Computed values

[transition-state theory on ωB97M-V//r²SCAN+rVV10] monoclinic ZrO2(-111), hydroxylated (4.5 bridging OH per nm²), reaction [C4H9S]* + Hf(NMe2)4 → NMe2* + [C4H9S]Hf(NMe2)3 (Hf(NMe2)4 = tetrakis(dimethylamido)hafnium) at a full inhibitor layer of butanethiol (bound by BuSH + OH* → C4H9S* + H2O; 3.0 per nm²), 1.33 nm² cell, gas at 10 Pa (remark: not checked against measurements; no saddle was found; the products lie above the transition state; with estimated vibrations): log10 of the reaction probability per collision (250 °C) = -7.9
[PBEsol ΔSCF on r²SCAN+rVV10 geometries] clean Cu(111), C atom (in CH3; bonded to 3 H, and to 3 Cu of the surface) of reacted ZnMe2 (split into CH3Zn (on Cu) and CH3 (on Cu)), coverage 1.14 per nm² (remark: its lab check passed, but had no case like this; other products may be lower): core-level C 1s binding energy (from the Fermi level, calibrated to one measured line) = 283.74 eV
[LAK + a Boltzmann-Landauer line model] polycrystalline fcc Ir interconnect line with a 1 nm nonconducting liner, trench twice as deep as wide, 295 K, diffuse walls, grains as long as the conductor is wide (remark: not checked against measurements; some of the line model's inputs missed their lab checks; the functionals differ widely on the bulk resistivity): resistance per length (8 nm wide trench) = 2360 Ω/μm, resistance per length (10 nm wide trench) = 1150 Ω/μm, resistance per length (15 nm wide trench) = 350 Ω/μm, resistance per length (20 nm wide trench) = 160 Ω/μm, resistance per length (50 nm wide trench) = 17.1 Ω/μm, resistance per length (12 nm wide trench) = 664 Ω/μm
[HSE06+rVV10 on r²SCAN+rVV10 geometries] one Cu atom on free-standing pristine monolayer InSe (remark: not checked against measurements; may not be converged; a trap on the path costs more to leave): barrier to pass through the sheet from where it lands = 0.14 eV